DFT results

Q: What does PBEsol on HSE06 geometries give for Mn on Ga's site next to P on N's site in wurtzite GaN (P63mc) (charge +2, spin 1, about C3v symmetry, nucleus: Ga with 4 N at 1.93 to 1.95 Å, 5.77 Å from the atom with the most spin, mean of 6 alike)?
A: The ⁶⁹Ga quadrupole coupling constant is -5.83 MHz and the site spin magnetisation (Voronoi-cell integration) is 0.001 electrons.

Q: What does PBEsol on HSE06 geometries give for an iron–zinc defect pair (Fe$_{Ga}$–Zn$_{Ga}$) in β-gallium oxide (charge +1, spin 3/2, on the Ga site with 4 O at a mean 1.84 Å and the Ga site with 6 O at a mean 2.00 Å, about C1 symmetry, nucleus: Ga with 6 O at 1.91 to 2.11 Å, 3.09 Å from the atom with the most spin) (remark: the ground state is unsure)?
A: The ⁶⁹Ga quadrupole coupling constant is 18.8 MHz and the site spin magnetisation (Voronoi-cell integration) is 0.004 electrons.